Simulation summary

When an O atom (bonded to 2 In and 1 Zn; 2.87 Å from the defect) at an O vacancy holding two H (charge +2; as one H on metal and a hydroxyl; the missing O was bonded to 2 Ga and 1 Zn; nearest metals Ga at 1.8 Å, Zn at 2.0 Å, Ga at 2.7 Å, Zn at 3.1 Å and Zn at 3.6 Å) in amorphous InGaZnO4 of low density (5.24 g/cm³) is calculated with DFT (r2SCAN) (remark: such values missed their lab check; a learned potential made the glass), the quadrupole coupling C_Q of ¹⁷O is -3.97 MHz and the field-gradient asymmetry η is 0.37.